{"formula": "zinc-blende GaAs", "sg": "F-43m", "case": "Cu replacing Ga paired with an As-site vacancy (Cu(Ga)–V(As)), charge -1, atom: As with 1 Cu at 2.30 Å and 3 Ga at 2.41 to 2.43 Å, 2.3 Å from the defect", "xc": "HSE06 ΔSCF on r2SCAN geometries", "remark": "such values missed their lab check; one k-point can split like atoms by about 0.3 eV", "ΔBE(As 3d) vs. defect-free bulk [eV]": -0.75}
{"formula": "cubic diamond (C)", "case": "substitutional As atom paired with a substitutional Be atom (As(C)–Be(C)), charge -1, atom: As with 3 C at 1.79 Å and 1 Be at 1.81 Å, part of the defect", "xc": "HSE06 ΔSCF on r2SCAN geometries", "remark": "such values missed their lab check; one k-point can split like atoms by about 0.3 eV", "As 3d core-level binding energy shift relative to substitutional As on the C site in charge state +1 [eV]": -3.62}